With HSE, we obtain for TiMn₂Ga₅ (100) (I4/mmm, no. 139) (film 3.8 angstroms in thickness) a calculated band gap of 0.00 eV.

Calculations on LiCuNb₂Se₆ (R3, no. 146) with HSE yield a calculated band gap of 0.69 eV.

Calculations on a hafnium dopant on a vanadium site (Hf_V) in Mg₃V₂O₈ (Cmce, no. 64) (sublattice concentration 1/4) with optB86b-vdW+U yield a net spin magnetization integrated over the cell of 1 Bohr magnetons and a largest local spin magnetic moment μ_spin of 0.259 Bohr magnetons.

Calculations on a neutral P vacancy in SrInP (P3m1) (27-atom cell) with r²SCAN (remark: doubtful) yield a net spin magnetization integrated over the cell of 0.250 Bohr magnetons and a largest local spin magnetic moment μ_spin of 0.012 Bohr magnetons.